BiCu3Mn4O12 (Im-3) was studied in DFT-r2SCAN, where its max. atomic moment equals 2.73 μ_B, its μ_0M_s equals 0.60 T and its absolute value of the spin polarization at EF equals 100 %.